Simulation summary

Cr<sub>2</sub>MnK<sub>2</sub>S<sub>6</sub> (C2/m), temperature: 300, mass of: K, mass: 300.0 | Boltzmann equation in r2SCAN, with K's mass set to 300 (remark: without scattering by spins) | mean lattice thermal conductivity at 300 K by the Boltzmann equation in r2SCAN, with one element's mass changed: 5.38 W/(m K) | lattice thermal conductivity in its best direction at 300 K by the Boltzmann equation in r2SCAN, with one element's mass changed: 7.75 W/(m K) | lattice thermal conductivity in its worst direction at 300 K by the Boltzmann equation in r2SCAN, with one element's mass changed: 1.24 W/(m K) | ratio of the best direction's lattice thermal conductivity to the worst's at 300 K by the Boltzmann equation in r2SCAN, with one element's mass changed: 6.26 | mean lattice thermal conductivity with one isotope of each element at 300 K by the Boltzmann equation in r2SCAN, with one element's mass changed: 5.45 W/(m K) | lattice thermal conductivity along a at 300 K by the Boltzmann equation in r2SCAN, with one element's mass changed: 7.75 W/(m K)
ottemannite tin sesquisulfide, temperature: 300, mass of: S, mass: 44.9 | Boltzmann equation in r2SCAN+rVV10, with S's mass set to 44.9 | mean lattice thermal conductivity at 300 K by the Boltzmann equation in r2SCAN, with one element's mass changed: 2.04 W/(m K) | lattice thermal conductivity in its best direction at 300 K by the Boltzmann equation in r2SCAN, with one element's mass changed: 4.44 W/(m K) | lattice thermal conductivity in its worst direction at 300 K by the Boltzmann equation in r2SCAN, with one element's mass changed: 0.73 W/(m K) | ratio of the best direction's lattice thermal conductivity to the worst's at 300 K by the Boltzmann equation in r2SCAN, with one element's mass changed: 6.10 | mean lattice thermal conductivity with one isotope of each element at 300 K by the Boltzmann equation in r2SCAN, with one element's mass changed: 2.08 W/(m K) | mean width of the phonons, as a share of their frequency, at 300 K by the Boltzmann equation in r2SCAN, with one element's mass changed: 2.22 %
chalcopyrite BeGeAs<sub>2</sub>, temperature: 300, mass of: Be, mass: 65.4 | Boltzmann equation in r2SCAN, with Be's mass set to 65.4 | mean lattice thermal conductivity at 300 K by the Boltzmann equation in r2SCAN, with one element's mass changed: 37.30 W/(m K) | lattice thermal conductivity in its best direction at 300 K by the Boltzmann equation in r2SCAN, with one element's mass changed: 37.43 W/(m K) | lattice thermal conductivity in its worst direction at 300 K by the Boltzmann equation in r2SCAN, with one element's mass changed: 37.05 W/(m K) | ratio of the best direction's lattice thermal conductivity to the worst's at 300 K by the Boltzmann equation in r2SCAN, with one element's mass changed: 1.01 | mean lattice thermal conductivity with one isotope of each element at 300 K by the Boltzmann equation in r2SCAN, with one element's mass changed: 38.29 W/(m K) | mean width of the phonons, as a share of their frequency, at 300 K by the Boltzmann equation in r2SCAN, with one element's mass changed: 0.40 %
lithium aluminum telluride (I-42d), temperature: 300, mass of: Li, mass: 107.9 | Boltzmann equation in r2SCAN+rVV10, with Li's mass set to 107.9 | mean lattice thermal conductivity at 300 K by the Boltzmann equation in r2SCAN, with one element's mass changed: 2.78 W/(m K) | lattice thermal conductivity in its best direction at 300 K by the Boltzmann equation in r2SCAN, with one element's mass changed: 3.03 W/(m K) | lattice thermal conductivity in its worst direction at 300 K by the Boltzmann equation in r2SCAN, with one element's mass changed: 2.65 W/(m K) | ratio of the best direction's lattice thermal conductivity to the worst's at 300 K by the Boltzmann equation in r2SCAN, with one element's mass changed: 1.14 | mean lattice thermal conductivity with one isotope of each element at 300 K by the Boltzmann equation in r2SCAN, with one element's mass changed: 2.83 W/(m K) | mean width of the phonons, as a share of their frequency, at 300 K by the Boltzmann equation in r2SCAN, with one element's mass changed: 1.47 %